inverse spinel MgFe$_{2}$O$_{4}$ [Imma] by r2SCAN+rVV10 => energy of cohesion 5.41 eV/atom
SbAs [R3m] by r2SCAN => energy of cohesion 2.70 eV/atom
CsCu$_{2}$I$_{3}$ [Cmcm] by r2SCAN => energy of cohesion 2.78 eV/atom
FePS3 [C2/m] by r2SCAN => energy of cohesion 3.79 eV/atom
orthorhombic InVO$_{4}$ by r2SCAN => energy of cohesion 5.33 eV/atom
ω-WB$_{2}$ by r2SCAN => energy of cohesion 7.12 eV/atom
rock-salt PbTe [Fm-3m] by r2SCAN => energy of cohesion 3.04 eV/atom [experiment: cohesive energy = 465 kJ/mol, or 2.41 eV per atom (heats of formation)]
ScPd [Pm-3m], on the r2SCAN structure by RPA => energy of cohesion 4.68 eV/atom